DFT results

Be-doped rock-salt MgO (8 Be replacing Mg in 16 formula units), disorder modeled by one quasirandom supercell at zero stress by HSE06 on r²SCAN+rVV10 geometries (remark: not checked against measurements; the rock-salt cell is probably only metastable) -> E − [0.5 E(rs-MgO) + 0.5 E(wz-BeO)] 462.1 meV per formula unit
MgO/BeO superlattice (rock salt, (110) orientation), 1:1 cation layers per repeat, no external stress by HSE06 on r²SCAN+rVV10 geometries (remark: not checked against measurements; the rock-salt cell is probably only metastable) -> E − [0.5 E(rs-MgO) + 0.5 E(wz-BeO)] 459.2 meV per formula unit